Simulation summary

## Al4As3P in P-43m, No. 215, (110) facet
r2SCAN results
surface energy per unit area: 0.90 J/m^2

## Zn3SeS2 in Cc, (13-3) surface
r2SCAN+rVV10 results
surface energy per unit area: 0.64 J/m^2

## Co2AlGe in Fm-3m, No. 225, (211) facet
r2SCAN results
surface energy per unit area: 1.91 J/m^2

## CdAlSbTe in R3m, (01-18) surface
r2SCAN results
surface energy per unit area: 0.43 J/m^2

## Y3CdN in Imma, No. 74, (112) facet
r2SCAN results
surface energy per unit area: 1.44 J/m^2

## AgZn2GaS4 in I-42m, No. 121, (102) facet
r2SCAN results
surface energy per unit area: 0.50 J/m^2

## Mn3Pd5Sn2 in R-3m, No. 166, (0001) facet
r2SCAN results
surface energy per unit area: 1.36 J/m^2

## Sc3Ni2Zn3 in Cmcm, (130) surface, no spin
r2SCAN results
surface energy per unit area: 1.37 J/m^2